Q³ α-cristobalite SiO2(101) surface (4.9 SiOH nm⁻²), band of the O-H stretch of hydrogen-bonded OH2 bonded to Mg (one mode per cell) at the reacting site before the step Mg-O-H* + Hf(NMe2)4 → Mg-O-Hf(NMe2)3* + HNMe2 (earlier: MgCp2 binds at O-H and loses Cp as CpH, then H2O replaces the grafted group's Cp with OH, releasing CpH), cell area 1.6 nm² by PBEsol (remark: such values missed their lab check in r2SCAN+rVV10; other bonds also changed, which the equation doesn't show) → harmonic wavenumber 2953 cm-1